DFT results

We ran r2SCAN+rVV10 on a surface O atom (bonded to H and Si, and to Y of the adsorbate; donating an H bond to O; 0.1 Å below the adsorbate-free surface's top heavy atom) beside the adsorbed product of the step O-H* + Y(MeCp)3 → O-Y(MeCp)2* + MeCpH on (101)-oriented α-cristobalite SiO₂ with a single-silanol surface concentration of 4.9 × 10¹⁴ cm⁻² (coverage 0.61 × 10¹⁴ cm⁻²) (remark: the product may have lower forms) and found that its O-H bond distance is 0.98 angstrom, its O-Si bond distance is 1.67 angstrom, its O(surface)-Y(adsorbate) bond distance is 2.47 angstrom and its H-to-acceptor separation in the H bond donated to oxygen is 2.16 angstrom. We ran r2SCAN+rVV10 on a surface O atom (bonded to H and Hf, and to Ta of the adsorbate; 0.1 Å above the adsorbate-free surface's top heavy atom) beside the adsorbed product of the step O-H* + Ta(NMe2)5 → O-Ta(NMe2)4* + HNMe2 on hydroxylated (-111) surface of monoclinic HfO₂ with 2.3 terminal and 2.3 bridging OH groups per nm² (coverage 0.76 × 10¹⁴ cm⁻²) (remark: the product may have lower forms) and found that its O-H bond distance is 0.96 angstrom, its O-Hf bond distance is 2.16 angstrom and its O(surface)-Ta(adsorbate) bond distance is 2.21 angstrom.